1. reconstructed bare monoclinic HfO2(001), recoil ejection of O from the surface, PKA: O with 4 O–Hf bonds to the surface, depth from topmost atom: 2.13 Å, E_PKA = 13.89 eV, direction: outward normal, cell: 1.06 nm², temperature: 0 K, one trajectory: r2SCAN molecular dynamics magnetic moment within the O's atomic spheres (at 39.92 fs) 1.01 μB, magnetic moment within the O's atomic spheres (at 50.64 fs) 1.19 μB, magnetic moment within the O's atomic spheres (at 63.73 fs) 1.34 μB, magnetic moment within the O's atomic spheres (at 79.03 fs) 1.41 μB